Calculated properties

At the r²SCAN level, V2Ru3In [P4/mmm] shows a ΔH_f of -0.30 eV/atom.

At the HSE level, La4PtTe3 [Cmmm] shows a ΔH_f of -1.66 eV/atom.

At the r²SCAN level, BaCu2Ga2 [C2/m] shows a ΔH_f of -0.30 eV/atom.

At the r²SCAN level, ScTi5N4 [C2/m] shows a ΔH_f of -1.64 eV/atom.